First-principles data

Calculations on Heusler LiPd₂Ge with DFT-PBEsol yield a density of states within about 0.4 eV of the Fermi level of 0.459 states/eV per atom. Calculations on the (100) face of tetragonal ZrOS (P4/nmm, tetragonal) (3.6 Å film) with DFT (LDA) yield an electron affinity of 4.77 eV.